Calculated properties

r²SCAN+rVV10 predicts that orthorhombic SnAs$_{2}$Te$_{4}$ (space group Cmcm) has a R(450 nm) of 71 %, a R(550 nm) of 71 %, a R(633 nm) of 71 % and a R(650 nm) of 71 %.
r2SCAN gives orthorhombic Sr$_{2}$RhIrIn$_{4}$ (space group Amm2) a R(450 nm) of 45 %, a R(550 nm) of 49 %, a R(633 nm) of 55 % and a R(650 nm) of 57 %.
r2SCAN gives monoclinic Ni$_{2}$RhSi$_{2}$ (space group C2/m) a R(450 nm) of 45 %, a R(550 nm) of 48 %, a R(633 nm) of 48 % and a R(650 nm) of 48 %.
r2SCAN gives MnFe2PtN (space group P4/mmm) a R(450 nm) of 44 %, a R(550 nm) of 49 %, a R(633 nm) of 45 % and a R(650 nm) of 45 %.